DFT results

Crystal	Symmetry	Functional	Remark	ΔEf [eV/atom]	measured
zinc-blende SiC	-	PBE+D3	doubtful: it includes the strain energy of another functional's geometry	-0.29	formation enthalpy = -65.3 kJ/mol (cubic, beta, 298.15 K)
YSc2N3	P-3m1, no. 164	PBEsol	-	-1.98	-
RuCo2PdSi8	P4/mmm, no. 123	PBEsol	-	-0.48	-
Ag3Cu3In2	Pmm2, no. 25	PBE	-	0.04	-
In3Al3P5As	P3m1, no. 156	PBEsol	-	-0.34	-
W2Hf2SeTe7	P3m1	r2SCAN	doubtful: it includes the strain energy of another functional's geometry	-0.42	-
KLiSO4	P63	r2SCAN	doubtful: it includes the strain energy of another functional's geometry	-2.10	-
AlTaO4	Cmc2_1, no. 36	PBEsol	-	-2.77	-
YScO3	R3c, no. 161	PBE	-	-3.55	-
ordered Hf2.5Zr0.5CN2	P-3m1, no. 164	PBE	-	-1.63	-
GeBiSbSe4	Cm	r2SCAN	doubtful: it includes the strain energy of another functional's geometry	-0.27	-
TaSiC2	R3m, no. 160	r2SCAN	-	-0.02	-
Ga3PAs2	P3m1, no. 156	SCAN	doubtful: it includes the strain energy of another functional's geometry	-0.40	-
HgZn5S6	P3m1, no. 156	r2SCAN	doubtful: it includes the strain energy of another functional's geometry	-0.86	-
FePt2Ni	P-6m2, no. 187	SevenNet-l3i5 (machine-learned potential)	-	-0.02	-
Mg3P2	P-3m1	PBE	-	-0.66	Mg3P2 (cubic, Ia-3): formation enthalpy = -466 kJ/mol